First-principles data

| formula | symmetry | method | mixing enthalpy with respect to P3m1 GeSiC2 and P3m1 PbSiC2 [meV per atom] | m_h* (harmonic average over directions) [mₑ] |
|---|---|---|---|---|
| ordered PbGe0.5Si1.5C3 | P31m, no. 157 | GGA-PBE | -2.366 | 0.469 |